{"formula": "bcc molybdenum", "case": "(111)-oriented surface, film thickness 3.6 Å", "experiment": "Mo (Im-3m): mean surface energy = 1.96 J/m² (solid-vapor, at the melting point)", "xc": "BLYP", "surface energy γ [J/m2]": 2.43}
{"formula": "anatase (titanium dioxide)", "case": "(110)-oriented surface, film thickness 6.7 Å", "experiment": "bulk TiO2 (anatase, I41/amd): band gap = 3.25 eV", "xc": "HSE", "theoretical electronic band gap [eV]": 3.67}